| Compound | Method | Remark | Segregation energy from the same defect in bulk NiSi (negative if bound) [eV] |
|---|---|---|---|
| diffusion of the pair of substitutional Sn and a vacancy on Si sites along the (110) twin boundary in MnP-type NiSi | r²SCAN | not checked against measurements | -1.08 |